{"formula": "CGe4Si7", "sg": "Cm", "xc": "optB86b-vdW", "density of states N(E) averaged over approximately EF ± 0.4 eV [states/eV per atom]": 0.096}